compound; case; theory; remark; result
substrate-free Hf0.5Zr0.5O2 film 6 cation layers thick, cut parallel to the (001) plane of the tetragonal P42/nmc crystal; indexed on a 3.6 × 3.6 × 5.2 Å cell, Hf and Zr in alternate planes, at +1.5% biaxial strain, bare, held to its symmetry; LDA on r2SCAN+rVV10 geometries; "not checked against measurements; keeps its phase only while its symmetry is held"; "γ_surf (mean of both faces, relative to the equally strained crystal) 1.69 J/m²; relative energy (unstrained monoclinic P21/c bulk taken as zero) 606.5 meV per cation; absolute electrostatic potential energy difference between the vacuum regions on either side of the slab 0.00 eV"
a free-standing (100) film of 8 cation layers cut from polar orthorhombic (Pca21) HfO2; polar axis c, with 2 H2O taken up on each face per 25 Å² cell; r2SCAN+rVV10; this method missed its lab check; "γ_surf (mean of both faces, relative to the crystal and free H2O at 0 K) -0.05 J/m²; E_ads per H2O on the clean slab (negative if exothermic) -1.611 eV"
free-standing (100) slab of antipolar orthorhombic (Pbca) ZrO2 with 6 cation layers; indexed on a 10.1 × 5.3 × 5.1 Å cell, 2×1 cell, bare; PBEsol on r2SCAN+rVV10 geometries; not checked against measurements; "γ_surf (mean of both faces) 1.65 J/m²; E − E(bulk monoclinic P21/c) 498.9 meV per cation; E_rel of the parent crystal (reference: bulk monoclinic P21/c) 41.0 meV per cation; absolute electrostatic potential energy difference between the vacuum regions on either side of the slab 0.00 eV"